Computed values

r²SCAN predicts that a-ZrO2 covered by crystalline chromium (remark: a learned potential made the glass) has a vacuum work function of the separated metal slab of 4.795 eV and an ideal work of separation with unrelaxed surfaces of 3.365 J/m^2.
r²SCAN gives a-HfO2 covered by Al3Sb (remark: a learned potential made the glass) a vacuum work function of the separated metal slab of 4.261 eV and an ideal work of separation with unrelaxed surfaces of 1.958 J/m^2.
r²SCAN gives crystalline NbZrN2 on amorphous ZrO2 (remark: a learned potential made the glass) a vacuum work function of the separated metal slab of 2.585 eV and an ideal work of separation with unrelaxed surfaces of 2.544 J/m^2.
r²SCAN gives crystalline RuW on amorphous ZrO2 with 2 O/nm² between them (remark: a learned potential made the glass) a vacuum work function of the separated metal slab of 5.099 eV and an ideal work of separation with unrelaxed surfaces of 2.997 J/m^2.
r²SCAN predicts that a-ZrO2 covered by largely disordered LuTi, with 4.5 O/nm² at the interface (remark: a learned potential made the glass) has a vacuum work function of the separated metal slab of 3.251 eV.
r²SCAN gives a-HfO2 covered by Ti3Ni (remark: a learned potential made the glass) a vacuum work function of the separated metal slab of 3.533 eV and an ideal work of separation with unrelaxed surfaces of 3.800 J/m^2.
r²SCAN predicts that crystalline W on amorphous Al2O3 with 7 O/nm² between them (remark: a learned potential made the glass) has a vacuum work function of the separated metal slab of 5.324 eV and an ideal work of separation with unrelaxed surfaces of 1.674 J/m^2.
r²SCAN gives crystalline Ni3Nb on amorphous Al2O3 (remark: a learned potential made the glass) a vacuum work function of the separated metal slab of 4.123 eV and an ideal work of separation with unrelaxed surfaces of 2.772 J/m^2.
r²SCAN gives crystalline TaAlC2 on amorphous Al2O3 with 4.5 O/nm² between them (remark: a learned potential made the glass) a vacuum work function of the separated metal slab of 4.823 eV.
r²SCAN gives a-Al2O3 covered by crystalline Ti3Mg (remark: a learned potential made the glass) a vacuum work function of the separated metal slab of 3.957 eV and an ideal work of separation with unrelaxed surfaces of 3.688 J/m^2.
r²SCAN predicts that a-Al2O3 covered by crystalline vanadium nitride, with 7 O/nm² at the interface (remark: a learned potential made the glass) has a vacuum work function of the separated metal slab of 6.493 eV.
r²SCAN predicts that a-ZrO2 covered by crystalline NbPt, with 2 O/nm² at the interface (remark: a learned potential made the glass) has a vacuum work function of the separated metal slab of 4.663 eV and an ideal work of separation with unrelaxed surfaces of 3.829 J/m^2.
r²SCAN gives crystalline Sr on amorphous HfO2 (remark: a learned potential made the glass) a vacuum work function of the separated metal slab of 2.708 eV and an ideal work of separation with unrelaxed surfaces of 2.541 J/m^2.
r²SCAN gives a-Al2O3 covered by antimony (remark: a learned potential made the glass) a vacuum work function of the separated metal slab of 4.318 eV and an ideal work of separation with unrelaxed surfaces of 0.260 J/m^2.
r²SCAN gives La3Ru on amorphous HfO2 (remark: a learned potential made the glass) a vacuum work function of the separated metal slab of 2.633 eV.
r²SCAN predicts that crystalline NiRh on amorphous ZrO2 with 4.5 O/nm² between them (remark: a learned potential made the glass) has a vacuum work function of the separated metal slab of 5.841 eV and an ideal work of separation with unrelaxed surfaces of 1.568 J/m^2.
r²SCAN gives a-HfO2 covered by largely disordered LuW, with 7 O/nm² at the interface (remark: a learned potential made the glass) a vacuum work function of the separated metal slab of 3.615 eV.
r²SCAN gives a-HfO2 covered by crystalline TaTiN2, with 7 O/nm² at the interface (remark: a learned potential made the glass) a vacuum work function of the separated metal slab of 6.764 eV.
r²SCAN predicts that a-ZrO2 covered by Cr3Ta (remark: a learned potential made the glass) has a vacuum work function of the separated metal slab of 4.037 eV and an ideal work of separation with unrelaxed surfaces of 3.433 J/m^2.
r²SCAN gives a-Al2O3 covered by Cr3Nb (remark: a learned potential made the glass) a vacuum work function of the separated metal slab of 3.886 eV and an ideal work of separation with unrelaxed surfaces of 2.443 J/m^2.
r²SCAN gives a-ZrO2 covered by W3Al (remark: a learned potential made the glass) a vacuum work function of the separated metal slab of 4.183 eV and an ideal work of separation with unrelaxed surfaces of 2.587 J/m^2.
r²SCAN predicts that a-Al2O3 covered by OsTa (remark: a learned potential made the glass) has a vacuum work function of the separated metal slab of 4.006 eV and an ideal work of separation with unrelaxed surfaces of 2.965 J/m^2.
r²SCAN gives crystalline W3TiN4 on amorphous HfSiO4 (remark: a learned potential made the glass) a vacuum work function of the separated metal slab of 5.058 eV and an ideal work of separation with unrelaxed surfaces of 0.491 J/m^2.
r²SCAN gives a-HfO2 covered by AuNi (remark: a learned potential made the glass) a vacuum work function of the separated metal slab of 4.837 eV and an ideal work of separation with unrelaxed surfaces of 1.044 J/m^2.
r²SCAN predicts that a-Al2O3 covered by W3Bi (remark: a learned potential made the glass) has a vacuum work function of the separated metal slab of 4.067 eV and an ideal work of separation with unrelaxed surfaces of 0.235 J/m^2.
r²SCAN predicts that a-HfO2 covered by crystalline Ti3AlN4 (remark: a learned potential made the glass) has a vacuum work function of the separated metal slab of 2.452 eV and an ideal work of separation with unrelaxed surfaces of 2.081 J/m^2.
r²SCAN gives a-HfO2 covered by Hf3Ru (remark: a learned potential made the glass) a vacuum work function of the separated metal slab of 3.509 eV and an ideal work of separation with unrelaxed surfaces of 3.561 J/m^2.
r²SCAN predicts that a-ZrO2 covered by largely disordered Ca3W, with 7 O/nm² at the interface (remark: a learned potential made the glass) has a vacuum work function of the separated metal slab of 3.033 eV.
r²SCAN gives a-HfSiO4 covered by IrRu (remark: a learned potential made the glass) a vacuum work function of the separated metal slab of 4.702 eV and an ideal work of separation with unrelaxed surfaces of 1.069 J/m^2.
r²SCAN gives Bi3Ta on amorphous HfSiO4 (remark: a learned potential made the glass) a vacuum work function of the separated metal slab of 4.058 eV and an ideal work of separation with unrelaxed surfaces of 0.139 J/m^2.
r²SCAN predicts that a-HfSiO4 covered by gallium (remark: a learned potential made the glass) has a vacuum work function of the separated metal slab of 4.217 eV and an ideal work of separation with unrelaxed surfaces of 0.398 J/m^2.
r²SCAN gives a-HfO2 covered by crystalline WZrC2 (remark: a learned potential made the glass) a vacuum work function of the separated metal slab of 3.334 eV and an ideal work of separation with unrelaxed surfaces of 1.808 J/m^2.